{"compound": "1T-VSe2", "space_group": "P-3m1, no. 164", "system": "biaxial ε_∥ = -0.8%, (0001) plane", "method": "rVV10", "remark": "without LO-TO splitting", "highest-frequency Γ mode without LO–TO splitting [cm⁻¹]": 316}